Computed values

gas-phase DEA channel Re(OH)2 + e⁻ → Re(OH)⁻ + OH
functional: ωB97M-V//ωB97X-D3(BJ)
remark: not checked against measurements; includes a large, rough spin-orbit shift; a ground state's spin is unsure
E_th (thermochemical, 0 K): 3.86 eV

gas-phase dissociative ionization e⁻ + Sn(iPr) → Sn⁺ + iPr + 2 e⁻
functional: ωB97M-V//ωB97X-D3(BJ)
remark: not checked against measurements
E_th (thermochemical, 0 K): 8.88 eV

the gas-phase dissociative electron attachment e⁻ + Fe(OH)(Me-amd) → Fe(OH) + Me-amd⁻, Me-amd: N,N'-dimethylacetamidinato
functional: PBE0-D3(BJ)//ωB97X-D3(BJ)
remark: not checked against measurements; a ground state's spin is unsure
E_th (thermochemical, 0 K): 2.37 eV

gas-phase ion-pair formation e⁻ + Nb(NtBu)(OH) → Nb(NtBu)⁺ + OH⁻ + e⁻
functional: r2SCAN-D4//ωB97X-D3(BJ)
remark: not checked against measurements; a ground state's spin is unsure
E_th (thermochemical, 0 K): 9.60 eV

the gas-phase dissociative electron attachment e⁻ + Mo(allyl)2 → Mo(allyl)⁻ + allyl
functional: B2GP-PLYP-D3(BJ)//ωB97X-D3(BJ)
remark: not checked against measurements; a ground state's spin is unsure
E_th (thermochemical, 0 K): 2.78 eV

the gas-phase dissociative electron attachment e⁻ + CrO2I2 → CrO2I⁻ + I
functional: ωB97M-V//ωB97X-D3(BJ)
remark: not checked against measurements; unsure, as CCSD(T) disagrees; the double hybrid and the other functionals disagree
E_th (thermochemical, 0 K): -2.34 eV

the gas-phase ion-pair formation e⁻ + Si(OtBu)2 → Si(OtBu)⁺ + OtBu⁻ + e⁻
functional: B2GP-PLYP-D3(BJ)//ωB97X-D3(BJ)
remark: not checked against measurements
E_th (thermochemical, 0 K): 8.78 eV

the gas-phase dissociative ionization e⁻ + IrCl(PF3)2 → IrCl(PF3) + PF3⁺ + 2 e⁻
functional: ωB97M-V//ωB97X-D3(BJ)
remark: not checked against measurements; includes a large, rough spin-orbit shift
E_th (thermochemical, 0 K): 13.73 eV

the gas-phase ion-pair formation e⁻ + AsH2Br → AsHBr⁺ + H⁻ + e⁻
functional: PBE0-D3(BJ)//ωB97X-D3(BJ)
remark: not checked against measurements
E_th (thermochemical, 0 K): 11.06 eV

the gas-phase dissociative electron attachment e⁻ + ZrPhCl3 → ZrCl3 + Ph⁻
functional: PBE0-D3(BJ)//ωB97X-D3(BJ)
remark: not checked against measurements
E_th (thermochemical, 0 K): 2.45 eV

the gas-phase dissociative electron attachment e⁻ + SbEt2 → SbEt⁻ + C2H5
functional: r2SCAN-D4//ωB97X-D3(BJ)
remark: not checked against measurements
E_th (thermochemical, 0 K): 0.90 eV

gas-phase dissociative ionization e⁻ + Mg(thd)2 → Mg(thd)⁺ + thd + 2 e⁻, thd: 2,2,6,6-tetramethyl-3,5-heptanedionato
functional: ωB97M-V//ωB97X-D3(BJ)
remark: not checked against measurements
E_th (thermochemical, 0 K): 11.34 eV

SiH3SiHCl⁻ + H dissociation channel of electron attachment to an isolated Si2H5Cl molecule, parent molecule: chlorodisilane
functional: B2GP-PLYP-D3(BJ)//ωB97X-D3(BJ)
remark: not checked against measurements
E_th (thermochemical, 0 K): 1.63 eV

the gas-phase dissociative ionization e⁻ + TeHBr → TeH + Br⁺ + 2 e⁻
functional: B2GP-PLYP-D3(BJ)//ωB97X-D3(BJ)
remark: not checked against measurements
E_th (thermochemical, 0 K): 13.66 eV

the gas-phase ion-pair formation e⁻ + MoBr2(CO)2 → MoBr2(CO)⁻ + CO⁺ + e⁻
functional: B2GP-PLYP-D3(BJ)//ωB97X-D3(BJ)
remark: not checked against measurements
E_th (thermochemical, 0 K): 13.48 eV

TaO(OH)⁻ + O dissociation channel of electron attachment to an isolated TaO2(OH) molecule
functional: CCSD(T)//ωB97X-D3(BJ)
remark: not checked against measurements
E_th (thermochemical, 0 K): 5.39 eV